Simulation summary

Task: estimate the PBEsol result for Cs substituting for Ba in Ba2Nb5O9 [P4/mmm] (1 in 4).
Answer: DOS within ~0.4 eV of E_F 0.217 states/eV per atom

Task: estimate the PBEsol result for a film, in (001) orientation, of ordered Ba0.5Sr0.5 (thickness ~10 Å, Ca replacing the outermost Ba atoms).
Answer: computed energy gap 0.0 eV

Task: estimate the BEEF-vdW result for CuIn2S2Se2 [No. 5].
Answer: DOS within ~0.4 eV of E_F 0.666 states/eV per atom

Q: What does BEEF-vdW give for a (100) slab of Mg2LaZn4 [No. 139] (3.5 Å thick film)?
A: The work function Φ is 4.1 eV.

Q: What does PET-OMat-S (machine-learned potential) give for TiMo [Pmmn]?
A: The cell volume per atom is 16 Å³ per atom.

Q: What does PBEsol give for a film, in (001) orientation, of LuSn2 (thickness ~8 Å, Sc replacing the outermost Lu atoms)?
A: The avg. NN distance r_NN is 2.978 angstrom, the thickness t measured between outermost atomic centres is 6.631 angstrom and the substituent–host nearest-neighbor distance in the film is 2.946 angstrom.

Task: estimate the r²SCAN+D3(BJ) result for Zn14MgSi13O42 [R3].
Answer: highest spin moment of any atom 0.138 Bohr magnetons

Q: What does HISS give for a (11-20) slab of NaYSSe [No. 160] (6.0 Å thick film) (remark: doubtful: it includes the strain energy of another functional's geometry)?
A: The surface energy is 0.9 J/m².

Task: estimate the r2SCAN result for a Mg_Bi center in Ti3Bi [No. 223] (sublattice concentration 1/8).
Answer: substitution energy E_sub 1.5 eV

Task: estimate the PBEsol result for a (110) slab of MnFe2Co [No. 25] (5.7 Å thick film).
Answer: surface energy 3.1 J/m²

Task: estimate the r2SCAN result for a (100) slab of MgMnGe [No. 129] (7.7 Å thick film).
Answer: DOS within ~0.2 eV of E_F 0.606 states/eV per atom, spin polarization near E_F -24.33 % and highest spin moment of any atom 3.521 Bohr magnetons

Q: What does PBE0 give for YScSe2O6F2 [No. 6] (remark: doubtful: it includes the strain energy of another functional's geometry)?
A: The ΔE_mix vs. P21/m YSeO3F and P21/m ScSeO3F is 21.42 meV atom⁻¹.

Q: What does r2SCAN give for a (100) film of Rb2AuCuTe2 (about 8 Å thick (on the ordered crystal's own axes)) (remark: doubtful)?
A: The freestanding-film absorptance A(589 nm) is 4.368 %.

Q: What does r²SCAN+rVV10 give for a Cr_Zn center in Ti2ZnN [No. 194] (sublattice concentration 1/8)?
A: The DOS within ~0.4 eV of E_F is 0.527 states/eV per atom, the spin polarization near E_F is 4.89 %, the M_tot per cell is 3.045 Bohr magnetons and the highest spin moment of any atom is 3.471 Bohr magnetons.

Q: What does LDA give for Al substituting for In (site 2 of 2) in In3GaAs2Sb2 [Pmm2] (1 in 12) (remark: doubtful: it includes the strain energy of another functional's geometry)?
A: The substitution energy E_sub is -0.3 eV.

Q: What does LDA give for Li substituting for Mo in Mo2GaC MAX phase [P63/mmc] (1 in 16)?
A: The DOS within ~0.4 eV of E_F is 0.548 states/eV per atom.

Q: What does rMS-RPBEl give for a Hf_La center in CaLa2Cu3 [No. 123] (sublattice concentration 1/8) (remark: doubtful: it includes the strain energy of another functional's geometry)?
A: The substitution energy E_sub is 0.1 eV.

Q: What does PBEsol give for IrCoNiAl3 [No. 38]?
A: The DOS within ~0.4 eV of E_F is 0.485 states/eV per atom, the spin polarization near E_F is 1.25 % and the highest spin moment of any atom is 0.291 Bohr magnetons.

Task: estimate the RS-DDH result for Cr substituting for Al in beta-Al2TiO5 [Cmcm] (8.33% Cr).
Answer: computed largest gap near E_F 4.769 eV, computed HOMO-LUMO gap 4.769 eV, M_tot per cell 3 Bohr magnetons and highest spin moment of any atom 2.534 Bohr magnetons

Task: estimate the r²SCAN+D3(BJ)-ATM result for a freestanding sheet of Ta2Pt3S2Se8 [No. 12] (1 ML).
Answer: computed energy gap 0.0 eV

Q: What does SOGGA give for UPdGa [No. 189]?
A: The DOS within ~0.4 eV of E_F is 1.842 states/eV per atom, the spin polarization near E_F is 66.09 % and the highest spin moment of any atom is 1.942 Bohr magnetons.

Task: estimate the r2SCAN result for a (0001) slab of Ti3Pd4In2 [No. 164] (8.5 Å thick film) (remark: doubtful).
Answer: net magnetization 0.0 μB per atom

Task: estimate the TM result for 3R-Lu2CCl2.
Answer: m_h* (harmonic average over directions) 0.960 mₑ

Task: estimate the r²SCAN+rVV10 result for a (100) slab of LaNiRuGe2 [No. 119] (6.1 Å thick film).
Answer: surface energy 1.8 J/m²